DFT results

Calculations on MoO2Cl2 adsorbed on a full inhibitor layer of ethanol (bound by EtOH + OH* → C2H5O* + H2O; 4.1 per nm²), less one molecule per cell, on amorphous TiO2 with 4.1 OH per nm² (1.46 nm² cell) with rev-vdW-DF2//r²SCAN+rVV10 (remark: not checked against measurements; one patch of a glass that a learned potential made) yield a molecular ΔE<sub>ads</sub> (negative for binding) of -1.20 eV.
With r²SCAN+rVV10, we obtain for TiCl4 adsorbed on clean (110) facet of Mo (supercell area of 1.12 nm²) (remark: the adsorbed molecule has a nearly broken bond) a molecular ΔE<sub>ads</sub> (negative for binding) of -4.02 eV.